Ba1 In8 Rh4 Ru2 Sr1 (No. 10)
functional: r²SCAN
average distance from the Ru site to its 14 nearest neighbors: 2.945 Å